Simulation summary

| compound | system | functional | remark | result |
|---|---|---|---|---|
| α-cristobalite SiO2(101) surface with 4.9 single silanol groups per nm² | band of the O-H stretch of weakly hydrogen-bonded OH bonded to Si (the lower in wavenumber of 2 such; one mode per cell) at the reacting site before the step O-H* + Ir(MeCp)(chd) → O-Ir(chd)* + MeCpH (chd = 1,3-cyclohexadiene), 1.6 nm² supercell | PBEsol | not checked against measurements | IR band intensity per simulation cell (electric field along the surface normal) 14 km/mol |
| H-terminated Si(111) (one H per surface Si atom) | band of the C-C stretch of CH3 bonded to C (mixed with the N-C stretch of CH2 bonded to C and N; the lower in wavenumber of 2 such; 3 modes per cell) at the reacting site after the step Si-H* + Hf(NEtMe)4 → Si-Hf(NEtMe)3* + HNEtMe, 1.2 nm² supercell | PBEsol | not checked against measurements; the product may have lower forms; rough, from few k-points | IR band intensity per simulation cell (sum over both field directions parallel to the surface) 140 km/mol |
| bare (0001)-oriented Ru | band of the antisymmetric stretch of H bonded to B and Ru (mixed with the symmetric stretch of H bonded to B and Ru; the lower in wavenumber of 2 such; one mode per cell) at the reacting site after the step BH3 → BH2* + H*, 1.0 nm² supercell | r2SCAN+rVV10 | not checked against measurements; the product may have lower forms | IR band intensity per simulation cell (electric field along the surface normal) 0.0 km/mol |
| bare (110)-oriented Mo | band of the umbrella of CH3 bonded to N (mixed with the antisymmetric deformation of CH3 bonded to Mo and Si; 2 modes per cell) at the reacting site after the step SiMe3(NMe2) → SiMe3* + NMe2*, 1.1 nm² supercell | PBEsol | not checked against measurements; the product may have lower forms | IR band intensity per simulation cell (electric field along the surface normal) 1.2 km/mol |
| amorphous Si3N4 surface terminated with 4.3 NH2 and 4.3 NH groups per nm² | band of the symmetric N-H stretch of weakly hydrogen-bonded NH2 bonded to Si (one mode per cell) at the reacting site before the step N-H* + HfCl4 → N-HfCl3* + HCl, 1.2 nm² supercell | r2SCAN+rVV10 | not checked against measurements; one small patch, and a learned potential made the glass | IR band intensity per simulation cell (electric field along the surface normal) 3.2 km/mol |
| hydroxylated monoclinic HfO2(-111), with 2.3 terminal OH and 2.3 bridging OH per nm² | band of the umbrella of CH3 bonded to C (2 modes per cell) at the reacting site after the step O-H* + AlEt3 → O-AlEt2* + C2H6, 1.3 nm² cell | PBEsol | not checked against measurements; the product may have lower forms | IR band intensity per simulation cell (electric field along the surface normal) 0.1 km/mol |
| amorphous InGaZnO4 with 6.9 OH per nm² | band of the rock of CH2 bonded to C and N (mixed with the rock of CH3 bonded to C; the higher in wavenumber of 2 such; one mode per cell) at the reacting site before the step O-H* + O-SiH2(NEt2)* → (O)2SiH2* + HNEt2 (earlier: SiH2(NEt2)2 binds at O-H and loses NEt2 as HNEt2), 1.2 nm² cell | PBEsol | not checked against measurements; one small patch, and a learned potential made the glass; rough, from few k-points | IR band intensity per simulation cell (sum over both field directions parallel to the surface) 89 km/mol |